Simulation summary

Compound	Space group	Case	Functional	E_form [eV]
rhombohedral C2Nb2Zr	R-3m, rhombohedral	neutral C vacancy, under carbon-rich conditions	r2SCAN	1.69
tetragonal GaIn2LiSb2Te2	P-4m2, tetragonal	neutral In vacancy, under indium-rich conditions	r2SCAN+rVV10	2.84
monoclinic Ni4Pt2W3	C2/m, monoclinic	neutral Ni vacancy, under nickel-rich conditions	r2SCAN	2.00
rhombohedral Bi4Rb3Se8Tl	R-3m, rhombohedral	neutral Bi vacancy, under bismuth-rich conditions	r2SCAN+rVV10	3.24
tetragonal Cu3Er8Os5	P4/mmm, tetragonal	neutral Os vacancy, under osmium-rich conditions	r2SCAN	0.37
triclinic Mg2Mo5Se8W	P1, triclinic	neutral Se vacancy, under selenium-rich conditions	r2SCAN	3.28
orthorhombic Bi2CoO7S	Pbcm, orthorhombic	neutral O vacancy, under oxygen-rich conditions	r2SCAN+U+rVV10	2.87
Sb3AsS6	Pmc21	neutral As vacancy, As-rich	r2SCAN+rVV10	1.60